Within DFT (LDA), Cu1 Mg1 Rb1 Se2 (Cmme, no. 67) is found to have a mean electron mass of 0.28 m_e.